Computed values

YFrSe₄ (P4/nbm) by r2SCAN + spin-orbit coupling => valence spin splitting 0.00 meV, valence spin splitting coefficient α 0.00 eV Å, conduction spin splitting 0.00 meV, conduction spin splitting coefficient α 0.00 eV Å
C₁₈H₂₀N₈NiO₂ (P1̄) by r2SCAN+rVV10 shifted to the HSE06 gap => refractive index at 589 nm (at 29° from a) 1.61, refractive index at 589 nm (at 6° from b) 1.78, refractive index at 589 nm (at 31° from c) 1.88
Ga₄Nb₂Zr (I4/mmm) by DFT (r2SCAN) => permittivity at 633 nm (ε1) 3.8, permittivity at 633 nm (ε2) 18
WNiLa₃O₆S₃ (P6₃/m) by DFT (r2SCAN) => calculated band gap with spin-orbit coupling 0.00 eV